PBEsol gives Al2 Co3 Cu3(10-10) in R-3m (4.7 Å thick) a work function of 4.77 eV. PBE gives Al2 As4 In3 Sb1(0 1 0) in Cm (6.4 Å thick) (remark: doubtful: it includes the strain energy of another functional's geometry) a surface energy of 0.52 J/m². PBEsol gives fluorite-type Al2Cu(1 1 0) (10.1 Å thick) a surface energy of 1.45 J/m². PBE+D3(BJ) predicts that S4 Sn1 Ti1 in P3m1 has a lattice constant a of 3.530 Å and a lattice constant c of 11.49 Å.